{"compound": "tetragonal CoPd3Ni4 intermetallic", "space_group": "I4/mmm", "method": "hybrid DFT (HSE06)", "density of states within about 0.2 eV of the Fermi level [states/eV per atom]": 0.421, "spin polarisation near the Fermi level [%]": -49.18, "largest spin moment on one atom [μB]": 2.098}
{"compound": "tetragonal Fe5Pt2PdNi2 intermetallic", "space_group": "P4/mmm", "system": "(100) biaxial strain, ε = +2.4%", "method": "DFT (PBEsol)", "density of states within about 0.2 eV of the Fermi level [states/eV per atom]": 0.733, "spin polarisation near the Fermi level [%]": -50.98, "largest spin moment on one atom [μB]": 2.809, "mean in-plane stress, positive in tension [GPa]": 9.675}
{"compound": "ScBN2", "space_group": "C2/m", "system": "-2% uniaxial strain along [100]", "method": "DFT (PBEsol)", "density of states within about 0.2 eV of the Fermi level [states/eV per atom]": 0.088, "energy relative to the unstrained cell [meV/atom]": 4.202, "uniaxial stress, positive in tension [GPa]": -7.589}
{"compound": "Pb4Bi2O", "space_group": "I4/mmm", "method": "MVS", "density of states within about 0.2 eV of the Fermi level [states/eV per atom]": 0.163}
{"compound": "orthorhombic NiCu3Ru5 intermetallic", "space_group": "Imm2", "method": "BEEF-vdW", "density of states within about 0.2 eV of the Fermi level [states/eV per atom]": 0.991}
{"compound": "AsTe", "space_group": "Fm-3m", "method": "DFT (r2SCAN)", "density of states within about 0.2 eV of the Fermi level [states/eV per atom]": 0.480, "mean Fermi velocity [10⁵ m/s]": 15.94}
{"compound": "TiNiGe", "space_group": "P-62m", "system": "at 5 GPa", "method": "DFT (PBEsol)", "density of states within about 0.2 eV of the Fermi level [states/eV per atom]": 0.652}
{"compound": "mitrofanovite Pt3Te4", "space_group": "R-3m", "method": "hybrid DFT (HSE06)", "density of states within about 0.2 eV of the Fermi level [states/eV per atom]": 0.261}
{"compound": "orthorhombic lanthanum palladium silicide (LaPdSi2)", "space_group": "Cmcm", "system": "(001) biaxial strain, ε = +2.25%", "method": "BLYP", "density of states within about 0.2 eV of the Fermi level [states/eV per atom]": 0.438}
{"compound": "orthorhombic CaPdSn2 intermetallic", "space_group": "Cmcm", "system": "pressure: 6 GPa", "method": "r2SCAN-L", "density of states within about 0.2 eV of the Fermi level [states/eV per atom]": 0.328}
{"compound": "hexagonal Co6BPb2", "space_group": "P-62m", "method": "PBEsol+SOC", "density of states within about 0.2 eV of the Fermi level [states/eV per atom]": 1.479, "largest spin moment on one atom [μB]": 1.188, "largest orbital moment on one atom, in size [μB]": 0.108}
{"compound": "Fe6GaSn", "space_group": "P-6m2", "system": "on the lattice of Fe6GaGe", "method": "DFT (r2SCAN)", "density of states within about 0.2 eV of the Fermi level [states/eV per atom]": 0.542, "spin polarisation near the Fermi level [%]": -25.57, "largest spin moment on one atom [μB]": 2.536}
{"compound": "cubic PdAu intermetallic", "space_group": "Pm-3m", "method": "HSE12s", "density of states within about 0.2 eV of the Fermi level [states/eV per atom]": 0.371, "mean Fermi velocity [10⁵ m/s]": 7.073}
{"compound": "monoclinic Ta2Hf5 intermetallic", "space_group": "C2/m", "system": "using the Ta2Nb5 cell parameters", "method": "DFT (r2SCAN)", "density of states within about 0.2 eV of the Fermi level [states/eV per atom]": 1.137}
{"compound": "rhombohedral calcium iron bismuth oxide (CaFe2BiO6)", "space_group": "R3", "system": "opposite spins on successive (0001) layers", "method": "DFT (r2SCAN)", "density of states within about 0.2 eV of the Fermi level [states/eV per atom]": 0.263, "spin polarisation near the Fermi level [%]": -93.19, "largest spin moment on one atom [μB]": 3.923, "energy relative to the ferromagnetic start [meV per Fe atom]": 10.87}
{"compound": "InAs", "space_group": "P63/mmc", "method": "r2SCAN-L", "density of states within about 0.2 eV of the Fermi level [states/eV per atom]": 0.392, "mean Fermi velocity [10⁵ m/s]": 6.763}
{"compound": "tetragonal hafnium palladium silicide (Hf2PdSi2)", "space_group": "P4/mbm", "method": "DFT (r2SCAN)", "density of states within about 0.2 eV of the Fermi level [states/eV per atom]": 0.317}
{"compound": "cubic hafnium niobium fluoride (HfNbF6)", "space_group": "Fm-3m", "system": "(111) biaxial strain, ε = +0.5%", "method": "DFT (PBEsol)", "density of states within about 0.2 eV of the Fermi level [states/eV per atom]": 1.222, "energy relative to the unstrained cell [meV/atom]": -0.029, "mean in-plane stress, positive in tension [GPa]": -0.025}
{"compound": "BaFeRhO6", "space_group": "P312", "system": "at 1.5 GPa", "method": "PBEsol+SOC", "remark": "doubtful", "density of states within about 0.2 eV of the Fermi level [states/eV per atom]": 0.284, "largest spin moment on one atom [μB]": 1.777, "largest orbital moment on one atom, in size [μB]": 0.014}
{"compound": "orthorhombic CuPt intermetallic", "space_group": "Pmma", "method": "r2SCAN+SOC", "density of states within about 0.2 eV of the Fermi level [states/eV per atom]": 0.699}
{"compound": "tetragonal NiW8 intermetallic", "space_group": "I4/mmm", "system": "using the TiW8 cell parameters", "method": "DFT (PBEsol)", "density of states within about 0.2 eV of the Fermi level [states/eV per atom]": 0.857}
{"compound": "monoclinic SbB3P3As", "space_group": "Cm", "method": "DFT (PBEsol)", "density of states within about 0.2 eV of the Fermi level [states/eV per atom]": 0.214}
{"compound": "tetragonal ReIr8 intermetallic", "space_group": "I4/mmm", "method": "TM", "density of states within about 0.2 eV of the Fermi level [states/eV per atom]": 0.731}
{"compound": "orthorhombic V2Pt3 intermetallic", "space_group": "Immm", "system": "(100) biaxial strain, ε = -1.5%", "method": "OFR2", "density of states within about 0.2 eV of the Fermi level [states/eV per atom]": 0.839}